DFT results

Compound & Symmetry & Case & Functional & Remark & Result & experimental value \\
\hline
InGaSSe & P3m1 & sheet, 3 layers & HSE06@PBE & - & calculated smallest valence-to-conduction band gap at the same k-point 1.672 eV & - \\
TaWMo2 & Fm-3m & (110)-oriented surface, 4.5 Å film & EAM (force field) & - & surface energy γ 2.27 J/m2 & - \\
SnHfGeSiO8 & Pmmm & - & PBEsol & doubtful: it includes the strain energy of another functional's geometry & formation enthalpy -2.25 eV atom⁻¹ & - \\
WMo & Imma & (010)-oriented surface, 4.4 Å film & PBEsol & doubtful & average DOS within approximately ±0.2 eV of the Fermi level 0.980 states/eV per atom & - \\
HfZr & - & slab model of the (11-20) surface, about 10 Å thick, with Ga for the outermost Hf & PBE & - & mean nearest-neighbour (NN) spacing 2.971 Å; vertical height h between the lowest and highest atoms 7.619 Å; nearest-neighbour distance from a substitution site to the rest of the slab 2.914 Å & - \\
GaAlNAs & P222_1 & - & LDA & doubtful & average DOS within approximately ±0.4 eV of the Fermi level 0.127 states/eV per atom & - \\
vanadium aluminium carbide MAX phase & P6_3/mmc & - & PBEsol & - & lattice constant a 2.879 Å; unit cell dimension c 13.03 Å; density 5.003 g/cm^3; mean nearest-neighbour (NN) spacing 2.177 Å; closest atom–atom distance 1.997 Å & a = 2.916, c = 13.13 Å, density = 4.81 g/cm³ (polycrystal) \\
Y2ScInN4 & C2/m & neutral missing indium atom, 32-atom cell, from the pure elements & PBEsol & - & formation enthalpy 5.21 eV & - \\
GeSiO4 & Cmmm & (100)-oriented surface, 9.1 Å film & r2SCAN & - & surface energy γ 1.48 J/m2 & - \\
Ta3MoCo2 & Fmm2 & (110) surface, 6.4 Å film & PBEsol & - & surface energy γ 3.16 J/m2 & - \\
NiCu5 & C2/m & (110)-oriented surface, 9.8 Å film & PBE & - & surface energy γ 1.65 J/m2 & - \\
FeCo2Pd5 & Pm & - & EAM (force field) & - & volume per atom 13.6 Å3/atom & - \\